DFT results

Within LDA, PtIrCo4Ti2 (space group P4/mmm, #123) is found to have a density of states within about 0.2 eV of the Fermi level of 1.079 states/eV per atom. HfLi2K2Te4 (space group C2/m, #12) was studied in HSE06 (remark: doubtful), where its mean electron mass equals 0.37 electron masses. Within HSE06, MoLi2F6 (space group P312, #149) (-1.5% biaxial strain in (0001), no Poisson relaxation) is found to have a net moment of 0.22 μB per atom. OsAc2NaSe6 (space group Fm-3m, #225) was studied in r²SCAN, where its density of states within about 0.2 eV of the Fermi level equals 0.922 states/eV per atom. CSe2 (space group P42/mnm) was studied in HSE06, where its calculated smallest direct gap equals 2.917 eV. Within PBEsol, NiPdCo2Fe4 (space group P4mm, #99) is found to have a net moment of 1.91 μB per atom. PtTiS4 (space group P2/m, #10) was studied in vdW-DF-C09 (remark: doubtful: it includes the strain energy of another functional's geometry), where its energy of formation equals -0.98 eV per atom. Within r²SCAN, Sn2Si3 (space group Imma, #74) (in the unit cell of Ge2Si3) is found to have a density of states within about 0.2 eV of the Fermi level of 0.048 states/eV per atom. Within HSE06, Pt3Mn4 (space group R3) (at 15 GPa) (remark: not the ground state) is found to have a density of states within about 0.2 eV of the Fermi level of 0.401 states/eV per atom, a spin polarisation near the Fermi level of -33.31 % and a largest spin moment on one atom of 4.215 μB. Within PBEsol, Ta (space group Fm-3m, #225) is found to have a density of states within about 0.2 eV of the Fermi level of 1.210 states/eV per atom and a mean Fermi velocity of 5.705 10⁵ m/s. Hg5S2SeTe2 (space group C2/m, #12) was studied in r²SCAN, where its density equals 9.381 g/cm³, its mean distance to the nearest neighbour equals 2.748 Å, its lattice constant a equals 13.74 Å, its lattice constant b equals 4.118 Å, its lattice constant c equals 10.12 Å and its β of the conventional cell equals 120.0 °. LiLa2FeO6 (space group R-3) (+1.5% uniaxial strain along [0001], other dimensions held) was studied in HSE06 (remark: not the ground state), where its hole mass (harmonic mean over directions) equals 1.680 m_e, its largest spin moment on one atom equals 2.729 μB, its energy relative to the unstrained cell equals 2.009 meV/atom and its uniaxial stress, positive in tension equals 3.774 GPa. InSiO3 (space group P-31m, #162) (under uniaxial strain of -1% in the [1-100] direction) was studied in r²SCAN, where its mean electron mass equals 0.35 electron masses. Within rVV10, Sn4TeS7 (space group P3m1, #156) is found to have a bulk modulus of 33 GPa. Within HSE06+D3(BJ), C6H2B2Cl2O4 (space group P-1, #2) (pressure: 2 GPa) (remark: doubtful) is found to have a hole mass (harmonic mean over directions) of 1.462 m_e. Within PBEsol, Zn4TeSSe2 (space group Cm, #8) (under uniaxial strain of +1.2% in the [010] direction) is found to have an energy relative to the unstrained cell of 0.605 meV/atom and a uniaxial stress, positive in tension of 0.952 GPa.